Calculated properties

formula & system & method & remark & net Co growth per cycle (100 °C) [atoms/nm²] \\
\hline
thermal atomic layer deposition of Co on Co(0001) using bis(ethylcyclopentadienyl)cobalt, then O$_2$, then CH$_3$OH & doses: 10 Pa for 2 s then 100 Pa for 10 s then 100 Pa for 10 s, with 5 s purges & a mean-field microkinetic model on optB88-vdW//rev-vdW-DF2 (worse than guessing on published processes) & this model missed its lab check; the model has no sink for the precursor's carbon, so any that stays limits growth; saturation is unsure, as dense layers rebuild the surface; no growth of Co, with solid Co3O4 favoured; that may be false, as this functional puts deposition too far uphill & 0.00 \\